Fe1 Ni3 (Fm-3m) by DFT-LDA (remark: doubtful) -> density of states within about 0.2 eV of the Fermi energy 1.026 states/eV per atom, spin polarization P close to the Fermi level -49.15 %
Ba1 Hf2 O6 Sr1 (P4/mmm), +2% biaxial strain in the (001) plane by DFT (PBE) (remark: doubtful) -> harmonic average of the effective mass of holes over crystal directions 1.304 m0, energy relative to the unstrained structure 12.33 meV per atom
Hf3O (R-3c) by DFT (PBE) -> crystal density 13.15 g/cm^3, nearest-neighbor distance averaged over all atoms 2.256 Å, a-axis lattice constant 5.597 Å, average nearest-neighbor distance at the 2-coordinate Hf site 2.256 Å
Nb1 Pt6 Si6 (P6/mmm), at 10 GPa by DFT (PBEsol) -> volume per atom 14.4 Å³ per atom
Janus SnSSe (P3m1), +1.5% biaxial strain in the (0001) plane by PBE+D3(BJ) -> a-axis lattice constant 3.810 Å, cell parameter along the c axis 5.814 Å, crystal density 5.219 g/cm^3, nearest-neighbor distance averaged over all atoms 2.659 Å, shortest Se–X distance (X in the first shell) 2.714 Å, maximum distance from Se to its first-shell neighbors 2.714 Å
Pt3 S2 Se6 Sn1, free-standing 2D crystal, -1.6% uniaxial strain along a shortest lattice vector by GFN1-xTB (tight binding) -> calculated bandgap energy 1.02 eV
Li2 O6 W1 Zr1 (R3) by mBJ (remark: doubtful) -> harmonic average of the effective mass of holes over crystal directions 2.721 m0
Li1 Na5 S6 (Amm2), +2.4% biaxial strain in the (010) plane, other dimensions held by DFT (PBE) -> average electron effective mass 0.37 m0
CoPt3Si4 (Pm) by DFT (r2SCAN) (remark: doubtful: it includes the strain energy of another functional's geometry) -> heat of formation -0.65 eV per atom
Si4 Ti1 W2 Zr1 (Pm), -1.5% biaxial strain in the (001) plane by DFT (PBE) -> calculated bandgap energy 0.00 eV
K1 O6 Sc1 Ti2 (I-42m) by hybrid DFT (HSE06) -> calculated bandgap energy 3.50 eV
InSe (I4/mcm) by DFT (PBE) -> lowest optical phonon frequency at Γ (imaginary shown as negative) -35.62 1/cm
Ca1 Cl2 Cs2 H2 (P4/mmm) by DFT-LDA -> lowest optical phonon frequency at Γ (imaginary shown as negative) 37.45 1/cm
Ca1 Mg1 S2 (P4/mmm) by DFT-LDA -> lowest optical phonon frequency at Γ (imaginary shown as negative) 113.8 1/cm
Mg3Zn5O8 (Imm2), +0.75% biaxial strain in the (010) plane by GLLB-SC -> calculated lowest direct bandgap 3.731 eV
AlB3N4 (Imm2) by PBE+D3(BJ) -> a-axis lattice constant 2.638 Å, lattice parameter b 13.25 Å, cell parameter along the c axis 4.705 Å, crystal density 2.330 g/cm^3, nearest-neighbor distance averaged over all atoms 1.499 Å, shortest Al–X distance (X in the first shell) 1.661 Å